{"formula": "AuCu2Al", "sg": "P4/mmm, No. 123", "case": "on the lattice of PdCu2Al", "xc": "MACE-MPA-0 (machine-learned potential)", "bulk elastic modulus [GPa]": 183}
{"formula": "Hf3Te2Se", "sg": "R32, No. 155", "xc": "r2SCAN", "minimum optical phonon frequency ω_min at the Γ point (imaginary modes negative) [cm⁻¹]": 93.30}
{"formula": "Mg2ZrTiPt4Bi4", "sg": "I-4", "xc": "SevenNet-l3i5 (machine-learned potential)", "arithmetic mean of the Voigt and Reuss shear moduli [GPa]": 20.76, "E_VRH [GPa]": 58.06, "elastic tensor component C11 [GPa]": 123.1, "elastic tensor component C12 [GPa]": 79.63, "elastic tensor component C13 [GPa]": 82.30, "elastic tensor component C33 [GPa]": 122.3}
{"formula": "SrLi2Au2Al2", "sg": "R-3m, No. 166", "case": "on the lattice of SrMg2Au2Al2", "xc": "HSE06", "elastic tensor component C33 [GPa]": 21.32, "elastic tensor component C44 [GPa]": 3.28, "isotropic Poisson ratio (VRH)": 0.364, "longitudinal wave speed cL in a polycrystal [km/s]": 2.666, "polycrystalline transverse sound velocity [km/s]": 1.234, "Debye temperature from elastic constants [K]": 146.4}
{"formula": "C3H5N3O8", "sg": "Cmc21, No. 36", "case": "-1% biaxial strain in the (001) plane", "xc": "rVV10", "E(ε) − E(0) [meV per atom]": 0.272, "direction-averaged in-plane stress σip (positive for tension) [GPa]": -0.483}
{"formula": "Fe5Mn3", "sg": "I4/mmm, No. 139", "xc": "r2SCAN", "remark": "doubtful", "V/N [Å³ per atom]": 13}
{"formula": "Ta8Ru3Cd", "sg": "P4/mmm", "xc": "BEEF-vdW", "formation energy [eV atom⁻¹]": -0.1}
{"formula": "Hg6TeS3Se2", "case": "2D form, +2.4% biaxial strain in its plane", "xc": "r2SCAN", "average electron effective mass [m₀]": 0.23}
{"formula": "UPb3", "sg": "P4/mmm, No. 123", "xc": "LDA", "net magnetic moment μ [μ_B/atom]": 0.0}
{"formula": "ZrPd2Co", "sg": "P4/mmm, No. 123", "xc": "PBEsol", "bulk elastic modulus [GPa]": 195}
{"formula": "NaAgC2N2", "sg": "R-3m, No. 166", "xc": "LDA", "average electron effective mass [m₀]": 0.44}
{"formula": "Mn7Ga2O6", "sg": "C2/m, No. 12", "xc": "r2SCAN+rVV10", "near-Fermi-level density of states (DOS, window half-width ≈ 0.4 eV) [states/eV per atom]": 0.360, "spin polarization near the Fermi level [%]": 39.27, "maximum atom-resolved spin moment [μB]": 3.950}
{"formula": "In5SnBi2AsTe", "sg": "P1", "xc": "PBEsol", "formation energy [eV atom⁻¹]": 0.0}
{"formula": "BaAs3", "sg": "P21/c", "xc": "PBEsol", "E_onset (α = 10 μm⁻¹) [eV]": 1.299, "optical reflectance for 589 nm light [%]": 45.32, "refractive index at 589 nm": 4.022, "imaginary part of the refractive index at 589 nm": 2.050, "refractive index at 193 nm": 1.113, "imaginary part of the refractive index at 193 nm": 2.298}
{"formula": "Pd3Mg", "sg": "I4/mmm, No. 139", "xc": "PBEsol+DMFT", "computed bandgap [eV]": 0.0}
{"formula": "Cs4PtO4", "sg": "C2/m, No. 12", "xc": "N12", "near-Fermi-level density of states (DOS, window half-width ≈ 0.2 eV) [states/eV per atom]": 1.356}